Computed values

At the r2SCAN level, CdZn2O3 (space group No. 44) shows a magnetic moment per atom of 0.00 Bohr magnetons per atom. According to r2SCAN+rVV10, ordered Mg0.75Zn0.25Sb2 (space group No. 21) has a magnetic moment per atom of 0.00 Bohr magnetons per atom. According to HSE06, ordered Sr0.5Ca0.5MnBiH (space group No. 156) has a magnetic moment per atom of 0.00 Bohr magnetons per atom. According to r2SCAN, Sr4Ta3VO12 (space group No. 229) (remark: the magnetic order is undecided) has a magnetic moment per atom of 0.10 Bohr magnetons per atom. At the PBEsol level, Sc3Zr5Ti (space group No. 189) shows a magnetic moment per atom of 0.00 Bohr magnetons per atom. At the r2SCAN+rVV10 level, Mg6Nb2Zn (space group P4/nmm) shows a magnetic moment per atom of 0.00 Bohr magnetons per atom. At the PBEsol level, Sr2OsC2 (space group No. 62) shows a magnetic moment per atom of 0.00 Bohr magnetons per atom. According to r2SCAN+rVV10, SnO (space group No. 31) has a magnetic moment per atom of 0.00 Bohr magnetons per atom. At the r2SCAN level, CaAl2O4 (space group R3m) shows a magnetic moment per atom of 0.00 Bohr magnetons per atom. At the r2SCAN+rVV10 level, Te3Se4 (space group No. 166) shows a magnetic moment per atom of 0.00 Bohr magnetons per atom. At the PBEsol level, Ru3Os6Ga3Al3GeSi8 (space group P-1) shows a magnetic moment per atom of 0.00 Bohr magnetons per atom. According to r2SCAN+rVV10, DyBi (space group Fm-3m) (remark: 4f moments left out) has a magnetic moment per atom of 0.00 Bohr magnetons per atom. At the r2SCAN+rVV10 level, HgGa2SiAs4 (space group No. 82) shows a magnetic moment per atom of 0.00 Bohr magnetons per atom. At the r2SCAN+rVV10 level, Ga4SnTe9 (space group No. 75) shows a magnetic moment per atom of 0.00 Bohr magnetons per atom. According to HSE06, cubic perovskite RbPaO3 has a magnetic moment per atom of 0.00 Bohr magnetons per atom. At the HSE06+D3 level, AsTeBr (space group No. 160) shows a magnetic moment per atom of 0.00 Bohr magnetons per atom. At the r2SCAN level, LiAu2 (space group No. 166) shows a magnetic moment per atom of 0.00 Bohr magnetons per atom. According to r2SCAN+rVV10, SiS2F12 (space group No. 148) has a magnetic moment per atom of 0.00 Bohr magnetons per atom. According to r2SCAN, La3AgIn2Te8 (space group No. 122) has a magnetic moment per atom of 0.00 Bohr magnetons per atom. According to r2SCAN, PbBi2ThSi3O12 (space group P213) has a magnetic moment per atom of 0.00 Bohr magnetons per atom. According to r2SCAN+rVV10, CdAlSbSe (space group No. 160) has a magnetic moment per atom of 0.00 Bohr magnetons per atom. According to r2SCAN+rVV10, ordered Ga0.75Al0.25As (space group No. 156) has a magnetic moment per atom of 0.00 Bohr magnetons per atom. At the HSE06 level, rock-salt YN (space group No. 225) shows a magnetic moment per atom of 0.00 Bohr magnetons per atom. According to r2SCAN, K6NaMg7H8F13 (space group P4mm) has a magnetic moment per atom of 0.00 Bohr magnetons per atom. At the r2SCAN level, GaO (space group No. 194) shows a magnetic moment per atom of 0.00 Bohr magnetons per atom. According to r2SCAN+rVV10, Rb2Ra5Pd2Te2 (space group No. 164) has a magnetic moment per atom of 0.00 Bohr magnetons per atom. At the r2SCAN+U level, ScMo(BO3)2 (space group No. 148) shows a magnetic moment per atom of 0.00 Bohr magnetons per atom. At the r2SCAN level, Ra3SnS (space group No. 62) shows a magnetic moment per atom of 0.00 Bohr magnetons per atom. According to r2SCAN+rVV10, LaBi2 (space group C2/m) has a magnetic moment per atom of 0.00 Bohr magnetons per atom. At the PBEsol level, Ni3H2Se (space group No. 129) shows a magnetic moment per atom of 0.00 Bohr magnetons per atom. According to HSE06, Na2AuP (space group P63/mmc) has a magnetic moment per atom of 0.00 Bohr magnetons per atom. According to r2SCAN+rVV10, NH4K6Na4Be6In4AlF30 (space group No. 160) has a magnetic moment per atom of 0.00 Bohr magnetons per atom.